DFT results

cubic Hf$_{3}$TiN$_{4}$ (space group Pm$\bar{3}$m, cubic), neutral N vacancy (next to 4 Hf and 2 Ti), 32-atom cell, from the pure elements
functional: MACE-MPA-0 (machine-learned potential)
formation energy: 3.1 eV

YLu2F9 (space group P-3m1), neutral Lu vacancy, 36-atom cell, from the pure elements
functional: SevenNet-0 (machine-learned potential)
formation energy: 17.3 eV

monoclinic Ba$_{2}$LaNbO$_{6}$ (space group C2/m, monoclinic), neutral Nb-on-La antisite defect, 40-atom cell, from the pure elements
functional: r2SCAN
formation energy: 3.1 eV

TaWTe4 (space group P-6m2), neutral Ta vacancy, 24-atom cell, from the pure elements
functional: PET-OMAD-S (machine-learned potential)
remark: doubtful: it includes the strain energy of another functional's geometry
formation energy: 2.6 eV

trigonal MoSeTe (space group P3m1, trigonal), neutral Te vacancy (site 1 of 4), 36-atom cell, from the pure elements
functional: rev-vdW-DF2
formation energy: 2.5 eV

monoclinic FeNi$_{3}$B$_{4}$ (space group Pm, monoclinic), neutral Fe vacancy, 32-atom cell, from the pure elements
functional: PBEsol
formation energy: 2.3 eV

hexagonal WSSe (space group P$\bar{6}$m2, hexagonal), neutral S interstitial, 24-atom cell, from the pure elements
functional: r²SCAN+rVV10
remark: doubtful: it includes the strain energy of another functional's geometry
formation energy: 3.3 eV

orthorhombic Fe$_{2}$CoNiB$_{2}$ (space group Fmm2, orthorhombic), neutral C interstitial, 36-atom cell, from the pure elements
functional: PBEsol
formation energy: 3.2 eV

Ba2TiO4 (space group I4/mmm), neutral H interstitial, 35-atom cell, from the pure elements
functional: PET-OMat-S (machine-learned potential)
formation energy: 2.3 eV

CeOS (space group P3m1), neutral O vacancy (site 2 of 3), 36-atom cell, from the pure elements
functional: r2SCAN
remark: doubtful: it includes the strain energy of another functional's geometry
formation energy: 4.7 eV

InGaAl2O6 (space group Cm), neutral O vacancy (next to 1 Ga), 30-atom cell, from the pure elements
functional: r2SCAN
remark: doubtful: it includes the strain energy of another functional's geometry
formation energy: 4.2 eV

GeSi13 (space group Cm), neutral Ge-on-Si antisite (site 1 of 13), 42-atom cell, Si-rich
functional: PBEsol
formation energy: 0.0 eV

cubic NiTi$_{2}$ (space group Fm$\bar{3}$m, cubic), neutral Ti-on-Ni antisite defect, 24-atom cell, Ti-rich
functional: AM05
remark: doubtful: it includes the strain energy of another functional's geometry
formation energy: 2.7 eV

triclinic AlCu (space group P$\bar{1}$, triclinic), neutral Al vacancy (next to 6 Al and 6 Cu), 30-atom cell, Al-rich
functional: PBE
formation energy: 1.0 eV

monoclinic ScCu$_{2}$AlO$_{4}$ (space group C2/m, monoclinic), neutral Sc-on-Al antisite defect, 32-atom cell, from the pure elements
functional: PET-OMAD-S (machine-learned potential)
formation energy: -1.4 eV

tetragonal Ge$_{4}$Si (space group I$\bar{4}$m2, tetragonal), neutral Ge vacancy (site 2 of 5), 50-atom cell, Si-rich
functional: LDA
remark: doubtful: it includes the strain energy of another functional's geometry
formation energy: 3.5 eV